Simulation summary

When CsRa2LuS4 in Cmmm is calculated with r2SCAN+rVV10, the crystallographic density D_x is 5.83 g/cm³, the ΔE vs. competing phases is 66 meV atom⁻¹ and the E_coh is 4.77 eV/atom.

We ran hybrid DFT (HSE06) on rubidium titanium fluoride (RbTiF5) in P4/m and found that its theoretical minimum vertical gap between the valence and conduction bands is 6.30 eV.

When potassium iridium boride (KIr2B2) in I4/mmm is calculated with phonons alone in r2SCAN, at 300 K, the r2SCAN electron mean free path at 300 K is 9.2 nm.

We ran hybrid DFT (HSE06) on thallium tantalum bromide (TlTaBr8) in P-1 and found that its theoretical electronic band gap is 2.54 eV.

When PrPd2Ag7 in P4/mmm is calculated with DFT (r2SCAN), the modulus of rigidity (G) is 30 GPa and the E is 83 GPa.

We ran Boltzmann equation in r2SCAN on calcium scandium tantalum oxide (Ca2ScTaO6) in R3 (temperature: 300, grain: 20) and found that its average κ_L at 300 K (BTE, r2SCAN) is 5.49 W/m-K, its r2SCAN BTE phonon thermal conductivity κ_ph in the direction of poorest heat conduction at 300 K is 5.01 W/m-K, its ratio of maximum to minimum directional lattice thermal conductivity at 300 K from the Boltzmann transport equation with the r2SCAN functional is 1.14, its average frequency-normalised phonon linewidth at 300 K (Boltzmann transport, r2SCAN) is 2.4 %, its off-diagonal share of the lattice thermal conductivity at 300 K from r2SCAN Boltzmann transport is 8 % and its average lattice thermal conductivity at 300 K for a grain size of 20 nm (BTE, r2SCAN) is 2.39 W/m-K.

When potassium calcium cobalt hydride (KCaCoH6) in F-43m is calculated with DFT (r2SCAN), the total (electronic + ionic) dielectric constant is 9.5.

We ran PBEsol, harmonic on RbAc2CuTeSe3 in Cmcm and found that its upper edge of the PBEsol phonon spectrum is 185 cm^-1, its PBEsol minimum phonon frequency ω_min (negative if imaginary, otherwise set to 0) is 0 cm^-1, its lowest Γ-point optical phonon frequency (PBEsol, negative if imaginary) is 10 cm^-1, its PBEsol copper phonon band center is 101 cm^-1 and its PBEsol average force constant of copper is 43 N/m.

We ran a calculation of effective masses (r2SCAN on HSE06+D3's structure, without spin-orbit coupling) on ottemannite tin sesquisulfide and found that its depth of the highest opposite-spin valence state below the valence band maximum is 0.00 eV.

When potassium neodymium copper sulfide (KNd2CuS4) in Cmcm is calculated with DFT (r2SCAN), the crystallographic density D_x is 4.37 g/cm³ and the ΔE vs. competing phases is -12 meV atom⁻¹.

When CuPt3O4 in Pmmm is calculated with DFT (r2SCAN), the crystallographic density D_x is 11.91 g/cm³, the ΔE vs. competing phases is 87 meV atom⁻¹, the E_coh is 4.54 eV/atom and the DOS at E_F is 0.30 per eV per atom.

We ran DFT (PBEsol) on Mo2PH in P63/mmc and found that its ω_log is 30.0 meV, its λ_ep⟨(ħω)²⟩ is 445 meV² and its μ₀H_c(0 K) is 0 mT.

We ran hybrid DFT (HSE06) on kesterite-type copper zinc silicon selenide and found that its theoretical minimum vertical gap between the valence and conduction bands is 1.97 eV, its crystallographic density D_x is 5.17 g/cm³ and its ΔE vs. competing phases is -19 meV atom⁻¹. In the lab, Cu2ZnSiSe4 (orthorhombic wurtz-stannite, Pmn21) shows a density of 5.22 g/cm³ (observed). In the lab, Cu2ZnSiSe4 (wurtz-stannite, Pmn21) shows a smallest direct gap of 2.35 eV (300 K).

We ran time-dependent LDA on Ac3MgAlS7 in P63 and found that its main EELS peak energy (TDDFT) is 23.5 eV.

When Rb2AgRhI6 in P-3m1 is calculated with r2SCAN+rVV10, the crystallographic density D_x is 5.02 g/cm³, the ΔE vs. competing phases is 55 meV atom⁻¹ and the E_coh is 2.77 eV/atom.

When Li2ScAgB4 in P-6m2 is calculated with r2SCAN+rVV10, the net spin moment is 0.00 μB per atom.